Computed values

According to PBE, Cu2FeS4 (P-42m) has a formation energy of -0.19 eV/atom.
According to r2SCAN+U, Li2CoBr4 (Cmmm) has a formation energy of -1.29 eV/atom.
At the PBE level, Li3CaMnN3 (R-3) shows a largest atomic moment of 1.33 μB, a magnetisation of 0.00 T and a lead of parallel spins over the best other order of -123 meV per magnetic atom.
According to HISS, half-Heusler RhSnTa has a computed band gap by HISS of 1.77 eV and a computed excess of the least direct gap over the band gap by HISS of 0.67 eV.